First-principles data

rhombohedral Sc6SbO12 (R-3, #148) was studied in r2SCAN meta-GGA, where its density equals 4.48 g/cm³.

orthorhombic CuAg2F4 (Cmmm, #65) was studied in r2SCAN meta-GGA, where its density equals 5.25 g/cm³.

Within r2SCAN+rVV10, tetragonal TaK2FrPo4 (I-42m, #121) is found to have a density of 6.23 g/cm³ and a formation energy with spin-orbit coupling of -0.606 eV/atom.

orthorhombic BiCuHf (Pmma, #51) was studied in r2SCAN+rVV10 (remark: elastically unstable), where its density equals 11.1 g/cm³.

Experimentally, Fe (Fe I, Im-3m) has a density of 7.84 g/cm³. Within r2SCAN meta-GGA, rhombohedral Fe (R-3m, #166) is found to have a density of 7.63 g/cm³.

Within r2SCAN meta-GGA, tetragonal AlNi6Co (P4/mmm, #123) is found to have a density of 8.42 g/cm³.

orthorhombic RhAg2F5 (Cmcm, #63) was studied in r2SCAN meta-GGA (remark: elastically unstable), where its density equals 5.38 g/cm³.

Within r2SCAN meta-GGA, TiNb2Sn (P42/mmc) is found to have a density of 7.92 g/cm³.